Simulation summary

Calculations on an unsupported (110) slab of rutile TiO2 (space group P42/mnm) containing 6 cation layers (2×1 supercell, non-passivated, 2 Lu_Ti and 1 V_O in each 38 Å² cell, dopants placed in the interior (middle) layers) with r2SCAN+rVV10 (remark: not checked against measurements) yield a mean CN_eff(Lu) of 5.75, an average nearest-neighbor bond length of Lu of 2.200 Å, a mean net atomic charge of Lu from Bader analysis of 2.13 e, a smallest lutetium–lutetium spacing of 3.36 Å, a closest Lu-to-O-vacancy distance of 1.16 Å and an average change in host bond vectors far from the dopant sites of 0.03 Å.

With r2SCAN+rVV10, we obtain for a Pca2_1 Hf0.5Zr0.5O2 (100) slab in vacuum (6 cation layers) (polar axis c, Hf and Zr in alternating planes, 1×2 cell, bare, doped with 2 Lu for Hf and 1 O vacancy per 51 Å² cell, dopants in the second cation layer at the face with the lower vacuum level before doping) (remark: not checked against measurements; the doped film is only metastable) a mean CN_eff(Lu) of 5.75, an average nearest-neighbor bond length of Lu of 2.167 Å, a mean net atomic charge of Lu from Bader analysis of 2.08 e, a smallest lutetium–lutetium spacing of 3.44 Å, a closest Lu-to-O-vacancy distance of 2.05 Å and an average change in host bond vectors far from the dopant sites of 0.02 Å.

Calculations on a Pca2_1 HfO2 (100) slab in vacuum (6 cation layers) (polar axis [001], bare (1×2) slab, 2 Lu on Hf sites and 1 oxygen vacancy per 51 Å², dopants in the 2nd cation layer) with r2SCAN+rVV10 (remark: not checked against measurements) yield a mean CN_eff(Lu) of 5.7, an average nearest-neighbor bond length of Lu of 2.171 Å, a mean net atomic charge of Lu from Bader analysis of 2.10 e, a smallest lutetium–lutetium spacing of 3.69 Å, a closest Lu-to-O-vacancy distance of 2.06 Å and an average change in host bond vectors far from the dopant sites of 0.02 Å.